Formula; Symmetry; Functional; Remark; Electron effective mass [electron masses]
C9H5N; P-1; HSE06+D3(BJ); doubtful; 1.86
CdSrS₂O₈; R3̄; PBEsol+D3(BJ); -; 0.59
TlAuBr₄; C2/m; DFT-LDA; -; 0.65
Cu₄SiGeS₆; P1; TASK; -; 0.36